Simulation summary

Within RPBE on rescaled r2SCAN geometries, a free-standing [0001] nanowire (d = 1.59 nm) of hexagonal tungsten carbide (WC) (space group P-6m2) (54-atom W27C27 repeat unit) (remark: not checked against measurements) is found to have an excess energy over the bulk crystal (0 K) of 0.546 eV/atom and an excess energy per nominal surface area (0 K) of 3.28 J/m².
Mo(C6H6)(CO)3 adsorbed on Mo(110) precovered with 9.1 O per nm² (1.75 nm² cell) was studied in optB88-vdW//rev-vdW-DF2 (remark: the same calculation in rev-vdW-DF2 missed its lab check on clean surfaces; it may split as it lands), where its change in adsorption energy from the clean surface (positive if weaker) equals 0.91 eV.
Within rev-vdW-DF2, solid Os(C9H5F3N3)2(CO)2 (C9H5F3N3 has SMILES FC(F)(F)c1cc(-c2ccccn2)[n-]n1) (ordered model of a disordered molecular solid, P2/c symmetry, primitive-cell Z = 4) is found to have a density of 2.092 g/cm³ and a lattice constant along the unique axis of 13.441 Å.
the reaction Ru(Me-amd)(CO)* → Ru(CO)* + Me-amd* on Ru(10-15) precovered with 11.8 O per nm² (1.35 nm² cell, Me-amd: N,N'-dimethylacetamidinate) was studied in harmonic transition-state theory on rev-vdW-DF2 (remark: this method missed its lab check on clean surfaces' barriers; the layer rearranges into a higher form than its reference, and a lower one may exist; the saddle has no imaginary mode on a rigid slab; the search may have missed a lower arrangement of the layer; DFT didn't follow the whole path), where its log10 of the backward rate constant in s⁻¹ (300 °C, per site at unit coverages) equals -12.0.
Within r2SCAN on r2SCAN+rVV10 geometries, an O atom (in C9H21O3Ti; bonded to C and Ti, and to Hf of the surface) of the adsorbed product of the step O-H* + Ti(OiPr)4 → O-Ti(OiPr)3* + iPrOH on hydroxylated (-111) facet of m-HfO2 bearing 2.3 terminal and 2.3 bridging OH groups plus 2.3 adsorbed H2O per nm² (coverage 0.76 × 10¹⁴ cm⁻²) (remark: the product may have lower forms) is found to have a Bader charge of O (ground state) of -1.22 e, a Bader charge of O (with the core hole, counting its charge) of -0.74 e and an adsorbate's gain of Bader electrons with the core hole (which overstates the charge transfer) of 0.24.
a stepped Ta(110) surface with a single Fe adatom at a close-packed step was studied in RPBE (remark: the same calculation in r2SCAN+rVV10 missed its lab check on metal adatoms), where its adsorption energy at the step's foot, from the free atom (negative if bound) equals -4.419 eV.
thermal ALD of ZrAl3 on Al-terminated D023-ZrAl3(110) from Zr(N(CH3)2)4, then AlCl3, then H2 (doses: 10 Pa for 2 s then 100 Pa for 10 s then 100 Pa for 10 s, with 5 s purges) was studied in a mean-field microkinetic model on RPBE//rev-vdW-DF2 (worse than guessing on published processes) (remark: this model missed its lab check; growth from the precursor alone may be false; the model has no sink for the precursor's carbon, so any that stays limits growth; some by-products' volatility is assumed; saturation is unsure, as dense layers rebuild the surface; no growth of ZrAl3; that may be false, as this functional puts deposition too far uphill), where its net Al growth per cycle (100 °C) equals 0.00 atoms/nm² and its net Zr growth per cycle (100 °C) equals 0.00 atoms/nm².
thermal ALD of Mo2N on Mo/N-terminated β-Mo2N(001) from MoF5, then (CH3)3CNH2 (doses: 10 Pa for 2 s then 100 Pa for 10 s, with 5 s purges) was studied in a mean-field microkinetic model on r2SCAN+rVV10//rev-vdW-DF2 (worse than guessing on published processes) (remark: this model missed its lab check; the model lacks some of a nitride's states, so a lack of growth may be false; growth from the precursor alone may be false; no growth of Mo2N; that may be false, as this functional puts deposition too far uphill), where its net Mo growth per cycle (100 °C) equals 0.00 atoms/nm², its net N growth per cycle (100 °C) equals 0.00 atoms/nm², its net Mo growth per cycle (200 °C) equals 0.00 atoms/nm², its net N growth per cycle (200 °C) equals 0.00 atoms/nm², its net Mo growth per cycle (400 °C) equals 0.00 atoms/nm² and its net N growth per cycle (400 °C) equals 0.00 atoms/nm².
The vacancy–La complex (Vac_O–La_Hf) in tetragonal hafnium orthosilicate (HfSiO4) (space group I41/amd) (charge +2, spin 1/2, about C1 symmetry, nucleus: La with 7 O at 2.28 to 2.44 Å, part of the defect, 4.83 Å from the atom with the most spin) was studied in r2SCAN on HSE06 geometries (remark: the defect's images may have set the spin's place), where its net spin on the atom (in its Voronoi cell) equals 0.006 electrons.
Within r2SCAN on r2SCAN+rVV10 geometries, a C atom (in C5MoO5; bonded to O and Mo) of reacted Mo(CO)6 (split into C5MoO5 (on Cu) and CO (on Cu)) on Cu(100) (clean surface) (coverage 0.99 × 10¹⁴ cm⁻²) (remark: other products may be lower; a charge-transfer final state, so the main line may lie higher) is found to have a Bader charge of C (with the core hole, counting its charge) of 0.28 e and an adsorbate's gain of Bader electrons with the core hole (which overstates the charge transfer) of 0.85.
An O atom (bonded to 2 Ga and 1 Zn; 3.50 Å from the defect) at interstitial H (charge +1; as a hydroxyl; nearest metals Ga at 2.3 Å, In at 2.8 Å, Ga at 3.0 Å, Zn at 3.1 Å and Ga at 3.2 Å) in amorphous InGaZnO_x (In/Ga/Zn molar ratio 1/4/1) was studied in r²SCAN (remark: not checked against measurements; a learned potential made the glass; includes a lasting rearrangement of the glass; without the cell's charged background, about 0.2 eV higher per unit of positive charge; with the core hole its sign may differ), where its initial-state O 1s binding-energy shift (relative to its element's mean in the defect-free film) equals -0.16 eV and its initial-state O 1s binding-energy shift (relative to the same atom without the defect) equals -0.24 eV.
Within HSE06-D3(BJ)//r2SCAN+rVV10 with a ωB97M-V cluster correction, the etch step (*N)2(*NH)Si(OCH3) + H2O(g) → (*N)2(*NH)Si(OH) + CH3OH(g) (H2O replacing OCH3) on β-Si3N4(0001) with a mixed termination of 6.0 NH2 nm⁻² and 6.0 NH nm⁻² (simulation box with 1.50 nm² in-plane area) (remark: r2SCAN+rVV10 missed its lab check on barriers; a lower path may exist) is found to have an activation barrier (from the adsorbed state) of 2.62 eV, a transition-state energy (relative to the separated reactants) of 2.14 eV and a reverse barrier (from the adsorbed products) of 2.90 eV.